Calculated properties

PBEsol on HSE06 geometries gives a Rh atom occupying a Mg lattice site (Rh(Mg)) in rocksalt MgO (charge -1, spin 1, about Oh symmetry, nucleus: Mg with 6 O at 1.97 to 2.12 Å, 4.25 Å from the atom with the most spin, mean of 6 alike) a ²⁵Mg nuclear quadrupole coupling constant of -6.31 MHz and a local spin population from Voronoi analysis of 0.007 electrons.
HSE06 hybrid DFT gives a Mg–Be defect pair (Mg(Ga)–Be(Ga)) in α-GaN (charge -1, spin 1/2, about C1 symmetry, nucleus: Mg with 4 N at 2.01 to 2.21 Å, part of the defect, 2.21 Å from the atom with the most spin) a ²⁵Mg nuclear quadrupole coupling constant of 16.2 MHz, an EFG asymmetry parameter η of 0.16, a local spin population from Voronoi analysis of 0.033 electrons, a l = 0 projected spin population in the atom's PAW sphere of -0.001 electrons, a p-orbital spin population in the atom's PAW sphere of 0.009 electrons and a d-orbital spin population in the atom's PAW sphere of 0.004 electrons.
DD-PBE0 on HSE06 geometries gives a Mg–Be defect pair (Mg(C)–Be(C)) in diamond (C) (charge +1, spin 1/2, about Cs symmetry, nucleus: Mg with 1 Be at 1.91 Å and 8 C at 2.02 to 2.58 Å, part of the defect, 2.02 Å from the atom with the most spin) a ²⁵Mg nuclear quadrupole coupling constant of -17.1 MHz and a local spin population from Voronoi analysis of 0.053 electrons.
HSE06 hybrid DFT gives a Ti–Mg defect pair (Ti(Si)–Mg(Si)) in 4H-SiC (4H polytype, charge 0, spin 1, on the quasi-cubic site of Si and the quasi-cubic site of Si, about C1 symmetry, nucleus: Mg with 4 C at 2.04 to 2.14 Å, part of the defect, 2.14 Å from the atom with the most spin) (remark: the ground state is unsure) a ²⁵Mg nuclear quadrupole coupling constant of -14.4 MHz, an EFG asymmetry parameter η of 0.08, a local spin population from Voronoi analysis of 0.101 electrons, a l = 0 projected spin population in the atom's PAW sphere of -0.007 electrons, a p-orbital spin population in the atom's PAW sphere of 0.035 electrons and a d-orbital spin population in the atom's PAW sphere of 0.013 electrons.
HSE06 hybrid DFT predicts that Fe on Ga's site next to Mg on Ga's site in beta-Ga2O3 (C2/m) (charge 0, spin 2, on the Ga site with 6 O at a mean 2.00 Å and the Ga site with 6 O at a mean 2.00 Å, about C1 symmetry, nucleus: Mg with 6 O at 1.99 to 2.16 Å, part of the defect, 3.05 Å from the atom with the most spin) has a ²⁵Mg nuclear quadrupole coupling constant of 7.57 MHz, an EFG asymmetry parameter η of 0.64, a local spin population from Voronoi analysis of 0.004 electrons, a l = 0 projected spin population in the atom's PAW sphere of 0.001 electrons and a p-orbital spin population in the atom's PAW sphere of 0.001 electrons.
DD-PBE0 on HSE06 geometries predicts that C on Al's site next to Mg on Al's site in alpha-Al2O3 (R-3c) (charge +2, spin 1, about C1 symmetry, nucleus: Mg with 6 O at 1.94 to 2.25 Å, part of the defect, 1.97 Å from the atom with the most spin) (remark: the sign means little, as η is near 1) has a ²⁵Mg nuclear quadrupole coupling constant of 6.09 MHz.
PBEsol on HSE06 geometries predicts that a Mg–Mg defect pair (Mg(Ti)–Mg(Ti)) in rutile (TiO2) (charge -1, spin 1/2, about C1 symmetry, nucleus: Mg with 6 O at 1.98 to 2.25 Å, part of the defect, 2.96 Å from the atom with the most spin) (remark: this charge is never the stable one) has a ²⁵Mg nuclear quadrupole coupling constant of 7.66 MHz and a local spin population from Voronoi analysis of 0.008 electrons.
HSE06 hybrid DFT predicts that B on Al's site next to Mg on Al's site in wurtzite AlN (P63mc) (charge 0, spin 1/2, about Cs symmetry, nucleus: Mg with 4 N at 2.02 to 2.12 Å, part of the defect, 3.08 Å from the atom with the most spin) has a ²⁵Mg nuclear quadrupole coupling constant of -5.65 MHz, an EFG asymmetry parameter η of 0.50 and a local spin population from Voronoi analysis of 0.000 electrons.
r2SCAN on HSE06 geometries predicts that Mg on Hf's site next to Ta on Hf's site in HfO2 (Pca21) (charge 0, spin 1/2, about C1 symmetry, nucleus: Mg with 7 O at 2.10 to 2.44 Å, part of the defect, 2.1 Å from the atom with the most spin) (remark: this charge is never the stable one; the electron may be partly the host's own) has a ²⁵Mg nuclear quadrupole coupling constant of 8.64 MHz and a local spin population from Voronoi analysis of -0.005 electrons.
DD-PBE0 on HSE06 geometries gives a Mg–Mg defect pair (Mg(Ga)–Mg(Ga)) in 3C-GaP (charge -1, spin 1/2, about C2v symmetry, nucleus: Mg with 4 P at 2.45 to 2.49 Å, part of the defect, 2.49 Å from the atom with the most spin, mean of 2 alike) (remark: probably depends on the cell's size) a ²⁵Mg nuclear quadrupole coupling constant of 5.31 MHz and a local spin population from Voronoi analysis of 0.026 electrons.
r2SCAN on HSE06 geometries gives a Mg atom occupying a B lattice site (Mg(B)) in zincblende BN (charge +1, spin 1, about C3v symmetry, nucleus: Mg with 4 N at 1.82 to 1.85 Å, part of the defect, 1.85 Å from the atom with the most spin) (remark: probably depends on the cell's size) a ²⁵Mg nuclear quadrupole coupling constant of -10.7 MHz and a local spin population from Voronoi analysis of 0.035 electrons.
HSE06 hybrid DFT predicts that a Li–Mg defect pair (Li(i)–Mg(Si)) in quartz (SiO2) (P3221) (charge 0, spin 1/2, about C1 symmetry, nucleus: Mg with 4 O at 1.83 to 1.99 Å and 1 Li at 2.60 Å, part of the defect, 1.99 Å from the atom with the most spin) has a ²⁵Mg nuclear quadrupole coupling constant of -16.3 MHz, an EFG asymmetry parameter η of 0.40, a local spin population from Voronoi analysis of -0.002 electrons, a l = 0 projected spin population in the atom's PAW sphere of -0.001 electrons and a p-orbital spin population in the atom's PAW sphere of -0.002 electrons.
DD-PBE0 on HSE06 geometries predicts that a Mg–Ag defect pair (Mg(Zn)–Ag(Zn)) in wurtzite ZnO (P63mc) (charge 0, spin 1/2, about C1 symmetry, nucleus: Mg with 4 O at 1.92 to 1.96 Å, part of the defect, 3.37 Å from the atom with the most spin) has a ²⁵Mg nuclear quadrupole coupling constant of -2.81 MHz and a local spin population from Voronoi analysis of -0.002 electrons.